DFT results

[ωB97M-V/SMD//B3LYP-D4] aqueous Zr(OH)3-OZr(OH)3 + H2PO4⁻ reaction (Zr–O cleavage, ZrO2 cluster model), 3 additional explicit waters, etchant concentration 1 mol L⁻¹, via initial coordination of the entering ligand to the metal, not the lowest route located (remark: this method missed its lab check; the metal has fewer neighbors than in many solids, so may react far more easily than its film; the metal may hold too few waters; ωB97M-V's barriers on metals are below measured ones; forms with a further bridge, which can be much lower, were left out): effective activation Gibbs energy at 25 °C (maximum rise above the lowest preceding minimum, reactants included) = 58.7 kJ mol⁻¹
[r²SCAN-D4/SMD//B3LYP-D4] the aqueous cleavage of the Ge-H bond of Ge(GeH3)F2-H (a cluster model of germanium) by HF, 3 further explicit waters, etchant at 1 mol/L, associative path (remark: this method missed its lab check; ωB97M-V's barriers for Ge and SiGe are far above those from measured etch rates): effective activation Gibbs energy at 25 °C (maximum rise above the lowest preceding minimum, reactants included) = 90.8 kJ mol⁻¹, decadic logarithm of the Eyring–Polanyi rate per bond in s⁻¹ at 25 °C with etchant at 1 mol dm⁻³ = -3.1